## AlGaBaS4 (P4/nbm, tetragonal)
PET-OMat-S (machine-learned potential) results
bulk modulus: 30 GPa

## BaZrV2O8 (P-3m1)
PET-OMat-S (machine-learned potential) results
bulk modulus: 63 GPa

## ordered Zr0.5Ti0.5Si (Pmn21, orthorhombic)
PET-MAD-S 1.6 (machine-learned potential) results
bulk modulus: 132 GPa

## CdHg4S3Te2 (Cm)
SevenNet-l3i5 (machine-learned potential) results
bulk modulus: 41 GPa

## Zn4SeTe3 (Cmmm)
GGA-PBEsol results
bulk modulus: 68 GPa

## Na2SiN2 (C2/m, monoclinic)
PET-OMat-S (machine-learned potential) results
bulk modulus: 41 GPa

## BaYAgSe3 (Cmcm)
GGA-PBEsol results
bulk modulus: 49 GPa

## SnCa2S3 (Immm, orthorhombic)
GGA-PBEsol results
bulk modulus: 61 GPa

## Y3PdIn2Al3 (P-62m)
SevenNet-l3i5 (machine-learned potential) results
bulk modulus: 73 GPa

## In4AlP5 (Imm2)
GGA-PBEsol results
bulk modulus: 70 GPa

## Cu2Ni2AgAuIn4 (Cm)
r²SCAN results
bulk modulus: 107 GPa

## Pb2ZnBeSb2As2 (P1, triclinic)
PET-MAD-S 1.6 (machine-learned potential) results
bulk modulus: 50 GPa